Computed values

methyl-terminated amorphous SiO2 with residual OH (2.8 Si-CH3 and 1.4 OH per nm²), a model of SiOCH, reaction O-H* + Ru(C6H6)(chd) → O-Ru(C6H6)(chd·H)* (Ru(C6H6)(chd) = (benzene)(1,3-cyclohexadiene)ruthenium), slab cell with a surface area of 1.45 nm² by optB88-vdW//r2SCAN+rVV10 (remark: r2SCAN+rVV10 missed its lab check on barriers; a lower path may exist; one patch of a glass that a learned potential made; the slab may have a lower form) => surface reaction barrier starting from the adsorbed state 0.94 eV, transition-state energy relative to the separated reactants -0.03 eV